Calculated properties

free-standing (111) slab of polar orthorhombic (Pca21) HfO2 with 2 cation layers, polar axis [001], clean surfaces, cell relaxed in plane, unrelaxed areas, surfaces named by the polarization before relaxation | one-shot HSE06 on r2SCAN+rVV10 orbitals and geometries (remark: not checked against measurements; the film left that phase as it relaxed, and what it became depends on the search; the k-mesh can miss a band edge) | ionisation energy (polarization's positive face): 8.28 eV | ionisation energy (polarization's negative face): 8.28 eV | electron affinity (polarization's positive face): 2.13 eV | electron affinity (polarization's negative face): 2.13 eV | theoretical band gap (counting any surface states): 6.16 eV
antipolar o-ZrO2 (001) film (Pbca, freestanding, 6 cation layers thick), orientation given for a 10.1 × 5.3 × 5.1 Å bulk cell, each surface carrying 5 adsorbed H2O per 53 Å² | r2SCAN+rVV10 (remark: not checked against measurements; some molecules are loosely bound and turn easily; sensitive to the arrangement of H; the k-mesh can miss a band edge) | ionisation energy (face with the higher vacuum level): 6.59 eV | ionisation energy (face with the lower vacuum level): 5.55 eV | electron affinity (face with the higher vacuum level): 2.21 eV | electron affinity (face with the lower vacuum level): 1.17 eV | theoretical band gap (counting any surface states): 4.38 eV
freestanding (-101)-oriented monoclinic Hf0.5Zr0.5O2 (P21/c) thin film with a thickness of 8 cation layers, Hf and Zr occupying alternate planes, 2×1 surface unit cell, adsorbate-free | r2SCAN+rVV10 (remark: not checked against measurements; the k-mesh can miss a band edge) | ionisation energy (mean of both faces): 6.75 eV | electron affinity (mean of both faces): 2.15 eV | theoretical band gap (counting any surface states): 4.60 eV